Simulation summary

[DFT-PBEsol] orthorhombic Ti2NiP2 (titanium nickel phosphide) (Pmn21, #31): density ρ = 5.22 g/cm3, D(EF) = 0.42 per eV per atom
[DFT-PBEsol] triclinic KGaTeO5 (P-1, #2): αK_T (PBEsol, 300 K) = 2.10 MPa/K
[r2SCAN+rVV10] Cs2CoCrS4 (Fddd): theoretical band gap = 0.20 eV
[DFT-HSE06] triclinic Na5LiSi2O7 (P1, #1): theoretical band gap = 5.34 eV
[DFT-r2SCAN] monoclinic V3Sb2 (vanadium antimonide) (C2/m, #12): V/N = 18.7 A^3/atom
[r2SCAN+rVV10] tetragonal TlHgCl2 (thallium mercury chloride) (I4/mmm, #139): E_form = -0.92 eV/atom
[r2SCAN+U] tetragonal Li3MnFe2F12 (lithium manganese iron fluoride) (I41md, #109): largest altermagnetic band splitting = 0.48 eV, average AM spin splitting = 0.188 eV, E(lowest non-altermagnetic order) − E(lowest altermagnetic order) = 5.5 meV per magnetic atom
[DFT-HSE06] hexagonal lithium barium phosphate (P63, #173): theoretical band gap = 6.47 eV
[r2SCANh] BaBe4O5 (C2): E_form = -2.94 eV/atom
[DFT-r2SCAN] tetragonal InAlSiSe4 (I-4, #82): E_form = -0.63 eV/atom
[DFT-PBE] orthorhombic CsYZnSe3 (cesium yttrium zinc selenide) (Cmcm, #63): density ρ = 4.64 g/cm3, energy above the convex hull of competing phases = -37 meV/atom, atomisation energy per atom = 3.75 eV/atom; vs experimental value: density = 4.864 g/cm³ (orthorhombic, single crystal, 153 K, X-ray density)
[DFT-r2SCAN] orthorhombic intermetallic PmMg12Bi9 (Immm, #71) (remark: 4f moments left out): net magnetic moment μ = 0.00 Bohr magnetons per atom